Computed values

La4IrZn (F-43m); r²SCAN; electrons per atom (filled shells, La 5d) 2.3; band centre from the Fermi level (filled shells, La 5d) -1.58 eV; electrons per atom (filled shells, La 4f) 0.2; band centre from the Fermi level (filled shells, La 4f) -1.60 eV; electrons per atom (filled shells, Ir 5d) 7.9; band centre from the Fermi level (filled shells, Ir 5d) -2.84 eV
AgInO(SO4) (C2/c); r²SCAN; electron mass (along b) 0.38 m_e; electron mass (along c) 0.39 m_e; electron mass (normal to the bc plane) 0.53 m_e
PmPo (Fm-3m); r2SCAN+rVV10; elastic constant (C11) 153 GPa; elastic constant (C12) 11.7 GPa; elastic constant (C44) 3.5 GPa
LuNi7O12 (Im-3); r2SCAN+U; nearest neighbours (Ni–O) 1.87 Å; nearest neighbours (Lu–O) 2.52 Å
NaSrNb2O6F (I-4m2); r²SCAN; energy above hull 16 meV/atom; cohesive energy 6.15 eV/atom; density 4.23 g/cm³
Cs3Au2Br7 (I4/mmm); r2SCAN+rVV10; formation energy -1.16 eV/atom
MoRh4Zn3 (P4/mmm); r²SCAN; nearest neighbours (Mo–Rh) 2.61 Å; nearest neighbours (Rh–Zn) 2.61 Å
EuMgCd (P-62m); r²SCAN; volume 28.2 Å³/atom
SrPuI4 (C2/m); r2SCAN+rVV10; electrons per atom (filled shells, Pu 6d) 1.6; electrons per atom (filled shells, Pu 5f) 6.0; band centre from the Fermi level (filled shells, Pu 5f) -0.49 eV; electrons per atom (filled shells, I 5p) 5.4; band centre from the Fermi level (filled shells, I 5p) -4.67 eV
Mn3TeO6 (R-3); r2SCAN+U; electrons per atom (filled shells, Mn 3d) 5.2; band centre from the valence band top (filled shells, Mn 3d) -2.49 eV; electrons per atom (filled shells, Te 5s) 0.7; band centre from the valence band top (filled shells, Te 5s) -10.71 eV; electrons per atom (filled shells, Te 5p) 1.2; band centre from the valence band top (filled shells, Te 5p) -6.80 eV
Cs3Sr2NpSe6 (C2/m); r2SCAN+rVV10; electron density of states mass 4.9 m_e; effective density of conduction states at 300 K 2.8e+20 per cm³; distance to the next conduction band of its spin 0.01 eV; hole mass 5.8 m_e; hole density of states mass 7.7 m_e; effective density of valence states at 300 K 5.4e+20 per cm³
La3Pd2CuIn3 (P-62m); r²SCAN; states at the Fermi level per eV per atom of its element (La 5d) 0.80; states at the Fermi level per eV per atom of its element (La 4f) 0.11; states at the Fermi level per eV per atom of its element (Pd 4d) 0.14; states at the Fermi level per eV per atom of its element (Cu 3d) 0.089; states at the Fermi level per eV per atom of its element (In 5s) 0.038; states at the Fermi level per eV per atom of its element (In 5p) 0.65
UBN (Cmcm); r²SCAN; field gradient Vzz (B) -0.16 ×10²¹ V/m²; field gradient's asymmetry (B) 0.62; quadrupole coupling size (B) 0.161 MHz; highest NQR line (B) 0.086 MHz; field gradient Vzz (N) -0.93 ×10²¹ V/m²; field gradient's asymmetry (N) 0.28
C12H12O3S (P-1); r2SCAN+rVV10 shifted to the HSE06 gap; onset of direct absorption at 1 per μm 4.13 eV; calculated onset above band gap 0.04 eV; onset of direct absorption at 10 per μm 4.21 eV; direct absorption at 589 nm 0.00 per μm; efficiency of an ideal solar cell 0.5 μm thick by direct absorption 0.0 %
W5MnIr6 (Immm); r²SCAN; states at Fermi level with spin-orbit coupling 0.45 per eV per atom; cohesive energy with spin-orbit coupling 6.90 eV/atom
Nd2ReC2 (Pnma); r²SCAN; plasma frequency 2.40 eV; rms Fermi velocity 3.27 ×10⁵ m/s; resistivity times mean free path 30.5 ×10⁻¹⁶ Ω m²; lowest plasma frequency 1.96 eV; highest plasma frequency 2.78 eV; resistivity times mean free path along best axis 24.9 ×10⁻¹⁶ Ω m²